Computed values

Calculations on the wet-etch step in which HF in water breaks the Si-O bond of the SiO₂ cluster model Si(OH)₂F-OSi(OH)₃ (no further explicit waters, etchant at 1 mol/L, associative path) with PBE0-D3(BJ)/SMD//B3LYP-D4 (remark: this method missed its lab check) yield a largest free energy barrier at 25 °C measured from the reactants or any preceding minimum of 92.3 kJ mol⁻¹ and a lg(k/s⁻¹) per bond from Eyring theory at 25 °C and c(etchant) = 1 mol/L of -3.4.